DFT results

## amorphous 2:1:3 indium-gallium-zinc oxide, O vacancy (charge +1; the missing O was bonded to 1 In and 2 Zn; nearest metals Zn at 1.5 Å, In at 2.0 Å, Zn at 2.6 Å, Zn at 3.3 Å and Zn at 3.4 Å)
HSE06 on r²SCAN geometries results
remark: not checked against measurements; a learned potential made the glass; it may ionize in a larger cell; this form is never the stable one in HSE06
standard deviation of the whole ESR pattern from In, Ga and H hyperfine splittings: 237.3 mT
standard deviation of the whole ESR pattern from In, Ga and H hyperfine splittings (without the nucleus that adds most): 15.8 mT
participation ratio of the spin (as a share of a cell of about 160 atoms): 0.045

## clean (10-10)-oriented GaN surface, O atom (in C2H5O; bonded to C, and to Ga of the surface) of reacted EtOH (split into C2H5O (on Ga) and H (on N)), coverage = 1.01/nm2
HSE06 ΔSCF on r²SCAN+rVV10 geometries results
remark: its lab check passed, but had no case like this; other products may be lower
core-level O 1s binding energy (from the vacuum level of the adsorbate-free surface, calibrated to one measured line): 535.29 eV

## polar orthorhombic (Pca21) Hf0.5Zr0.5O2 with La on 3.12% of the cation sites, Al on 3.12% of the cation sites and compensating vacancies on 1.56% of the O sites, stress-free, one quasi-random Hf15Zr15LaAlO63 cell
r²SCAN+rVV10 results
mean Bader charge of La: 2.12 e
mean Bader charge of Hf: 2.73 e
mean Bader charge of Zr: 2.69 e
mean Bader charge of Al: 2.59 e
mean Bader charge of O: -1.36 e

## adsorbate-free Rh(111), surface Rh atom (bonded to 9 Rh, and to 2 C of the adsorbate; 0.1 Å above the adsorbate-free surface's top heavy atom) beside intact adsorbed C2H2, coverage = 1.01/nm2
r²SCAN ΔSCF on r²SCAN+rVV10 geometries results
core-level Rh 3d5/2 binding energy (from the Fermi level, calibrated to one measured line): 307.21 eV
core-level Rh 3d5/2 binding-energy shift (relative to the substrate's own line): -0.01 eV
initial-state part of the Rh 3d5/2 shift (relative to the substrate's own line): -0.20 eV
final-state (screening) part of the Rh 3d5/2 shift (relative to the substrate's own line): 0.19 eV

## an isolated pair of neutral Sn and Te atoms, lowest electronic state found
scalar-relativistic r²SCAN results
energy of the next electron configuration found above the lowest (0.7 Å apart): 0.61 eV
energy of the next electron configuration found above the lowest (0.8 Å apart): 0.21 eV
energy of the next electron configuration found above the lowest (0.9 Å apart): 0.53 eV

## O vacancy with added N near the interface of orthorhombic Hf0.5Zr0.5O2(100) on amorphous SiO2, depth into orthorhombic Hf<sub>0.5</sub>Zr<sub>0.5</sub>O<sub>2</sub> from interface 1: 0.7 Å
hybrid DFT (HSE06) results
remark: one site in one model; this method missed its lab check
isotropic N-14 hyperfine coupling of the atom with the most spin (charge state 0): 20.9 MHz

## reaction SiClOC(CH3)(CHC(CH3)(O))* → acac* + SiCl* on Sc/Si-terminated ScSi(010) (axes c < a < b), acac: acetylacetonate
rev-vdW-DF2 results
remark: this method missed its lab check; the program warned about an electronic state; the path may rise further; only an estimate, as no saddle converged; further bonds break past the saddle
activation barrier from the adsorbed reactant: 0.00 eV

## amorphous GaZnO_x (Ga/Zn = 1/5), O atom (bonded to 1 Ga and 2 Zn; 3.40 Å from the defect) at interstitial H (charge -1; as a hydroxyl; nearest metals Zn at 2.4 Å, Zn at 2.4 Å, Zn at 2.6 Å, Zn at 2.6 Å and Zn at 2.7 Å)
HSE06 on r²SCAN geometries results
remark: such values missed their lab check; a learned potential made the glass; metals trap two of the electrons, and in HSE06 such forms are almost never as stable as charge +1; includes a lasting rearrangement of the glass
quadrupole coupling C_Q of ¹⁷O: -4.93 MHz

## Σ3 (111)[1-10] symmetric tilt grain boundary in rock-salt HfN
LAK + Landauer transport results
remark: the same calculation in r2SCAN missed its lab check on pure metals' clean boundaries
specific resistance: 0.819 fΩ m²
mean electron reflection probability: 49.1 %
Landauer conductance per area: 0.5999 ×10¹⁵ S/m²

## unsupported 6-cation-layer (100) slab cleaved from ferroelectric o-Hf<sub>0.5</sub>Zr<sub>0.5</sub>O<sub>2</sub> (Pca21), polar axis c, Hf and Zr in alternate planes, 1×2 cell, bare, doped with 2 La for Hf and 1 O vacancy per 51 Å² cell, dopants in the middle layers
r²SCAN+rVV10 results
remark: not checked against measurements; the doped film is only metastable; the k-mesh can miss a band edge
ionisation energy (face with the higher vacuum level before doping): 7.10 eV
ionisation energy (face with the lower vacuum level before doping): 7.65 eV
electron affinity (face with the higher vacuum level before doping): 3.53 eV
electron affinity (face with the lower vacuum level before doping): 4.07 eV
calculated band gap (counting any surface states): 3.57 eV

## D022 TaAl<sub>3</sub>
RPBE + Boltzmann transport with electron-phonon scattering results
remark: the same calculation in r2SCAN missed its lab check
phonon-limited resistivity at 295 K (along a): 26.5 μΩ cm
phonon-limited resistivity at 295 K (along c): 26.4 μΩ cm
phonon-limited resistivity at 295 K (from the conductivity's mean over directions): 26.5 μΩ cm
electron mean free path at 295 K, as ρλ over the phonon-limited resistivity: 20.8 nm

## GaN (P63mc) with Be on 2.78% of the Ga sites (1.2×10²¹ cm⁻³), periodic array of neutral dopants, at the undoped r2SCAN lattice
DFT (r2SCAN) results
remark: not checked against measurements
change from spin-orbit coupling in the Fermi level's depth in the band (undoped host with as many holes in rigid bands): 0.002 eV

## amorphous SiO2 with 4.1 OH per nm², reaction [C2H3O2]* + HfCl4 → Cl* + [C2H3O2]HfCl3 at a full inhibitor layer of acetic acid (bound by AcOH + OH* → C2H3O2* + H2O; 3.4 per nm²), 1.45 nm² cell, gas at 10 Pa
transition-state theory on HSE06-D3(BJ)//r²SCAN+rVV10 results
remark: not checked against measurements; an unconfirmed saddle; one patch of a glass that a learned potential made; the separated products may be too high; the slab has a lower form; with estimated vibrations
log10 of the net rate per site in s⁻¹, ignoring competing reactions (150 °C): -3.2
log10 of the net rate per site in s⁻¹, ignoring competing reactions (250 °C): -0.7
log10 of the net rate per site in s⁻¹, ignoring competing reactions (350 °C): -0.6

## bare (010) face of beta-Ga<sub>2</sub>O<sub>3</sub>, surface O atom (bonded to Ga, and to Hf of the adsorbate; 0.8 Å above the adsorbate-free surface's top heavy atom) beside the adsorbed product of the step HfCl4 → HfCl3* + Cl*, coverage = 0.73/nm2
r²SCAN+rVV10 results
remark: the surface is metastable, as it has a lower form; the product may have lower forms
bond length O-Ga: 1.79 Å
bond length O-Hf (to the adsorbate): 1.87 Å

## aqueous Si-F bond hydrolysis in the halogen-etched Si model cluster Si(SiH<sub>3</sub>)<sub>3</sub>-F, associative mechanism, in pure water, 6 extra water molecules treated explicitly
PBE0-D3(BJ)/SMD//B3LYP-D4 results
remark: this method missed its lab check
Gibbs energy of the reactant complex relative to the separated reactants (25 °C): 23.1 kJ/mol
Gibbs energy of the intermediate relative to the separated reactants (adduct, 25 °C): 31.8 kJ/mol
Gibbs energy of the second transition state relative to the separated reactants (Si-F breaks and H transfer, 25 °C): 56.9 kJ/mol
Gibbs energy of the product complex relative to the separated reactants (25 °C): 12.6 kJ/mol

## the gas-phase reaction SiI3CH2CHCH2 → SiI2CHCHCH2 + HI
optB88-vdW//PBE0-D3(BJ) results
remark: not checked against measurements
reaction enthalpy at 298 K: 254.6 kJ/mol